When Y₂CrMnO₆ in P6̄m2 (+1.2% biaxial strain in the (10-10) plane) is calculated with PBE, the DOS near E_F (about ±0.2 eV) is 0.232 states/eV per atom, the spin polarisation of the electronic states near the Fermi level is 99.95 %, the maximum spin magnetic moment on a single atom is 3.615 μB, the strain energy per atom is 2.392 meV atom⁻¹ and the average in-plane stress (tensile positive) is 2.744 GPa.
We ran PBE on Y₃ScHg₄ in Im3̄m and found that its DOS near E_F (about ±0.2 eV) is 1.099 states/eV per atom, its isotropic shear modulus μ (Hill approximation) is 26.98 GPa, its VRH Young's modulus is 71.41 GPa, its C11 is 89.36 GPa, its C12 is 56.28 GPa and its C44 is 37.46 GPa.
We ran LDA on silver subfluoride (Ag2F) in P-3m1 and found that its DOS near E_F (about ±0.2 eV) is 0.132 states/eV per atom.
When CoNi₆Al in P4/mmm is calculated with PBE, the DOS near E_F (about ±0.2 eV) is 1.168 states/eV per atom, the spin polarisation of the electronic states near the Fermi level is -62.88 % and the maximum spin magnetic moment on a single atom is 1.833 μB.
We ran PBE+rVV10L on Li₂MnCoP₂ in P4̄m2 (+1% biaxial strain in the (001) plane) and found that its DOS near E_F (about ±0.2 eV) is 0.537 states/eV per atom, its strain energy per atom is 1.454 meV atom⁻¹ and its average in-plane stress (tensile positive) is 1.764 GPa.
When rock-salt LaSe in Fm3̄m is calculated with PBEsol, the DOS near E_F (about ±0.2 eV) is 0.509 states/eV per atom, the mean Fermi velocity ⟨v_F⟩ is 8.402 10⁵ m/s, the isotropic shear modulus μ (Hill approximation) is 31.28 GPa, the VRH Young's modulus is 82.75 GPa, the C11 is 194.1 GPa and the C12 is 19.59 GPa.
We ran rev-vdW-DF2 on AuCuSnBi in P3m1 and found that its DOS near E_F (about ±0.2 eV) is 0.457 states/eV per atom and its mean Fermi velocity ⟨v_F⟩ is 7.894 10⁵ m/s.
We ran LAK on Ti₂NbN₃ in I4/mmm (+0.75% biaxial strain in the (001) plane) and found that its DOS near E_F (about ±0.2 eV) is 0.433 states/eV per atom.
When WTiSSe3 in P3m1 is calculated with GFN1-xTB (tight binding), the DOS near E_F (about ±0.2 eV) is 0.325 states/eV per atom.
When Cr₃Re₇ in P3m1 is calculated with PBEsol, the DOS near E_F (about ±0.2 eV) is 1.140 states/eV per atom.
When Ta₃Hf₂C₅ in I4/mmm is calculated with optB88-vdW, the DOS near E_F (about ±0.2 eV) is 0.277 states/eV per atom.
We ran PBEsol on CoAl₇ in Pmmm (+1.5% biaxial strain in the (001) plane) and found that its DOS near E_F (about ±0.2 eV) is 0.365 states/eV per atom, its strain energy per atom is 4.038 meV atom⁻¹ and its average in-plane stress (tensile positive) is 2.818 GPa.